Computed values

calcium magnesium germanide CaMgGe in Pnma, orthorhombic by DFT (r2SCAN) → density 3.28 g/cm³, energy above competing phases -93 meV/atom, cohesive energy 3.22 eV/atom
hafnium nickel phosphide HfNi4P2 in P42/mnm, tetragonal by PBEsol+DMFT at 600 K with a fixed double counting → magnetic ions' share of the states at the poorer edge of the gap by DMFT, taken as 0 if there is no gap or a wide band sets it 0.0 %
Ti2La2O3Se2 in I4/mmm, tetragonal by DFT (r2SCAN) → net moment 0.0 μB per atom
aluminum iridium sulfide AlIrS3 in Pna21, orthorhombic by hybrid DFT (HSE06) → calculated band gap 2.4 eV
Hf-Ir compound HfIr in Pnma, orthorhombic by DFT (PBE) → density 16.86 g/cm³, energy above competing phases 37 meV/atom, cohesive energy 7.78 eV/atom, states at Fermi level 0.48 per eV per atom
Sc-Ir-Sn compound ScIrSn in Imm2, orthorhombic by DFT (PBE) → net moment 0.0 μB per atom
Lu3Ta2O10H in Pc, monoclinic by r2SCANh → energy of formation -3.4 eV per atom
rubidium gallium sulfide RbGaS2 in C2/c, monoclinic by DFT (r2SCAN) → electronic permittivity by r2SCAN 3.65